Within r²SCAN+rVV10, MgGeAs2 (I-42d) is found to have a density of 4.20 g/cm³, an energy above competing phases of 13 meV/atom and a cohesive energy of 3.35 eV/atom.
Within DFT-r2SCAN, Mn4NdCa3O12 (Pm, no. 6) is found to have a density of 5.27 g/cm³, an energy above competing phases of -1 meV/atom and a states at Fermi level of 0.11 per eV per atom.